PaCF in C2/m
functional: DFT-r2SCAN
magnetic moment per atom: 0.00 μB/atom

Sb3Se4 in C2/m
functional: r2SCAN+rVV10
magnetic moment per atom: 0.00 μB/atom

Ba4BiO6 in #167
functional: Meep, on r2SCAN
polarization extinction ratio (PER) of the wire grid at 365 nm: 1.7 dB
transmission of the wire grid at 365 nm: 92 %

Na6PdF8 in #225
functional: DFT-HSE06
remark: the magnetic order is undecided
largest site-resolved magnetic moment: 1.43 μB
Js: 0.00 T
energetic preference for ferromagnetism over the lowest-lying alternative ordering: -1 meV per magnetic atom